Within r²SCAN+rVV10, the band of the skeletal bend at C bonded to two C and O (mixed with the rock of CH3 bonded to C; C-C stretch of CH bonded to two C; the highest in wavenumber of 4 such; 2 modes per cell) at the reacting site after the step Si-H* + Ir(acac)3 → Si-Ir(acac)2* + Hacac on H/Si(100)-(2×1) at 1 ML coverage (one H on each dimerized Si) (lateral cell size 1.2 nm²) (remark: the product may have lower forms) is found to have a relative contribution of the named vibration to the band of 44 %.
the surface reaction Al(C2H5)3(a) → Al(C2H5)2(a) + C2H5(a) on Al-terminated RuAl(100) with F preadsorbed at 11.2 atoms nm⁻² (simulation cell of 1.07 nm² in the surface plane) was studied in RPBE//rev-vdW-DF2 (remark: the layer rearranges into a higher form than its reference, and a lower one may exist; it may split as it lands), where its E_a from the adsorbed reactant equals 0.04 eV.
Within DFT (r2SCAN), interstitial H in amorphous In-Sn oxide (In:Sn = 1:1) (charge +1, as a hydroxyl whose O is bonded to Sn at 2.09 Å, In at 2.31 Å, In at 2.37 Å, with the next O 1.74 Å from H) (remark: a learned potential made the glass; this method's wavenumbers just missed their lab check) is found to have an O-H stretching frequency in the harmonic approximation of 3160 cm-1, a length of the O–H bond of 0.993 Å and a Bader atomic charge of H of 0.62 e.
the reaction AlFI2* → AlFI* + I* on Al-terminated D023-ZrAl3(110) was studied in rev-vdW-DF2 (remark: this method missed its lab check), where its E_a from the adsorbed reactant equals 0.09 eV and its TS energy vs. gas-phase reactant equals -2.53 eV.
SiGe (F-43m) with Se on 1.56% of the Ge sites (3.7×10²⁰ cm⁻³) (ordered alloy, periodic array of neutral dopants, at the undoped r2SCAN lattice) was studied in DFT (r2SCAN) (remark: not checked against measurements), where its average relative lattice constant change expected on relaxing the supercell equals 0.052 %, its ratio of linear lattice strain to dopant concentration, ε/N equals 1.41 Å³ and its calculated lattice-strain contribution to the doping-induced band gap change equals 0.002 eV.
A Ga atom (with a share of the trapped electrons; neighbours O at 1.87, 1.88 and 1.91 Å; nearest metal In at 2.73 Å; 2.6 Å from the defect) at interstitial H (charge -1; as a hydroxyl; nearest metals Ga at 2.6 Å, In at 2.7 Å, In at 2.7 Å, Zn at 2.8 Å and Zn at 2.8 Å) in a-InGaZnO (In:Ga:Zn = 3:1:2) was studied in LAK ΔSCF on r²SCAN geometries (remark: not checked against measurements; a learned potential made the glass; metals trap two of the electrons, and in HSE06 such forms are almost never as stable as charge +1; includes a lasting rearrangement of the glass; without the cell's charged background, about 0.2 eV higher per unit of positive charge), where its Ga 2p core-level binding energy shift relative to the Ga average in the defect-free film equals -0.29 eV.
Within binary-encounter-Bethe (BEB) theory on Hartree-Fock orbitals with an ωB97M-V threshold, gaseous PbO (name: lead monoxide) (remark: this method missed its lab check; its ionization threshold is unsure; too low, as an outer core shell is left out) is found to have a peak total electron-impact ionisation cross-section of 6.27 Å².
a single manganese adatom at an A-type step, with its square microfacet, on Hf(0001) was studied in DFT (PBEsol) (remark: functionals disagree on its spin), where its energy change on moving from the terrace to the foot of the step equals -0.879 eV.
Within LAK with a full core hole on r²SCAN geometries, an O atom (neighbours Ga at 1.88 Å (which has 4 O), Ga at 1.93 Å (4 O), In at 2.12 Å (6 O); 2.1 Å from the defect) at an O vacancy (charge +2; the missing O was bonded to 3 In and 1 Ga; nearest metals Ga at 2.3 Å, In at 2.3 Å, In at 2.4 Å, In at 2.7 Å and Ga at 2.9 Å) in amorphous In-Ga oxide (In:Ga = 1:2) (1 eV broadening, energy scale calibrated to ZnO's measured peak) (remark: such values missed their lab check; a learned potential made the glass) is found to have a X-ray absorption onset E_onset at the O K edge (0.25 Mb criterion) of 532.49 eV, an O K-edge XAS centroid (528–548 eV) of 538.55 eV, a X-ray absorption peak energy E_p (O K edge, 1st of 2 peaks) of 534.2 eV and an O K-edge XAS peak position (peak 2 of 2) of 538.0 eV.
a polar Pca2_1 HfO2(001) slab between the Ti faces of two TiN(111) electrodes shorted together (8 cation planes thick, rock-salt TiN strained to fit the film, abrupt single-domain model, polarization counted from cubic fluorite, with 1/2 O added for each outermost cation at its top interface, polarized away from the top interface, planes counted from the interface that the polarization points away from) was studied in r²SCAN+rVV10 (remark: not checked against measurements), where its out-of-plane polar shift between the cation and anion sublattices at cation layer 7 equals 0.30 Å.
tetragonal Hf0.5Zr0.5O2:Sc,V (P42/nmc, 9.38% Sc and 9.38% V relative to all cations) (zero stress, one Hf13Zr13Sc3V3O64 special quasirandom structure (SQS)) was studied in r²SCAN+rVV10 (remark: this method missed its lab check; the tetragonal cell is distorted, and is tetragonal only on average), where its ε_r^S (static, mean) equals 38.3, its smallest eigenvalue of the static ε_r tensor at zero strain change equals 20.8, its ε_2^S (static, ε_1^S ≤ ε_2^S ≤ ε_3^S, principal values) equals 43.6 and its ε_max^S (static, largest principal value) equals 50.6.
the reaction Mo((CH3)3CN)(N(CH3)2)2* → Mo((CH3)3CN)(N(CH3)2)* + N(CH3)2* on Mo/N-terminated β-Mo2N(001) was studied in harmonic transition-state theory on optB88-vdW//rev-vdW-DF2 (remark: the same calculation in rev-vdW-DF2 missed its lab check on barriers; the program warned about an electronic state; only an estimate, as no saddle converged), where its log10 k_f(200 °C) in s⁻¹ equals 8.4, its log10 k_f(300 °C) in s⁻¹ equals 9.2, its log10 k_f(400 °C) in s⁻¹ equals 9.7 and its log10 of the reverse reaction rate per site in s⁻¹ at unit coverages and 300 °C equals 7.6.
Within hybrid DFT (HSE06), a vanadium dopant on a Si site paired with a Sc dopant on a Si site in 4H-SiC [P63mc, no. 186] (ground-state structure at each charge state q) (remark: not checked against measurements) is found to have a formation enthalpy change ΔH_f of the defect (q = +1, E_F = E_VBM) at -1.5% hydrostatic volumetric strain of 237 meV, a formation enthalpy change ΔH_f of the defect (q = +1, E_F = E_VBM) at +1.5% hydrostatic volumetric strain of -233 meV, a formation energy at -2% (001) biaxial strain relative to the unstrained crystal, charge state +1, Fermi level at the valence band maximum of 716 meV, a formation enthalpy change of the defect in charge state +1 with uniaxial loading along [100] to -1% strain, preferred orientation, Fermi energy at the valence-band edge of 178 meV and a formation enthalpy change of the defect in charge state +1 with uniaxial loading along [100] to +1% strain, preferred orientation, Fermi energy at the valence-band edge of -123 meV.
Be-substituted polar orthorhombic ZrO2 with Be on 3.12% of cation sites and 1.56% of the O sites vacant to compensate it ((001)-oriented film at 0% epitaxial strain, biaxial, one Zr31BeO63 special quasirandom structure, uniform switching through the t-phase) was studied in DFT (LDA) (remark: not checked against measurements), where its energy barrier for polarization reversal equals 19.5 meV per formula unit, its E_reversed − E_initial (dopants fixed in place) equals 4.1 meV per formula unit and its spontaneous polarization P_s (half the switched charge along c) equals 51.1 μC/cm2.
Within harmonic transition-state theory on rev-vdW-DF2, the elementary step Ru(C6H6)(chd)(ads) → Ru(cyclo[CCHCHCHCHCH])(chd)(ads) + H(ads) on NH-precovered Ru(10-15) (5.9 NH per nm²) (1.69 nm² cell, chd: 1,3-cyclohexadiene) (remark: this method missed its lab check on clean surfaces' barriers; the layer rearranges into a higher form than its reference, and a lower one may exist; the search may have missed a lower arrangement of the layer; may be too fast, as any rise to the separated fragments isn't counted) is found to have a log10 k_f(200 °C) in s⁻¹ of 8.0, a log10 k_f(300 °C) in s⁻¹ of 8.9, a log10 k_f(400 °C) in s⁻¹ of 9.5 and a base-10 logarithm of the reaction probability per incident gas molecule at 300 °C, if not blocked by the layer of 0.0.
an O vacancy near the interface of ZrO2 on SiO2 on Si(001) (1.7 Å into amorphous SiO2 from interface 3 (second SiO2/ZrO2 interface), site bonded to 2 Si) was studied in hybrid DFT (HSE06) (remark: one site in one model), where its total spin magnetization in charge state +1 equals 1 μ_B, its closest Si–Si distance across the vacancy at charge +1 equals 3.78 Å and its Hirshfeld spin on the main spin-bearing atom, Si, q = +1 equals 0.62 μ_B.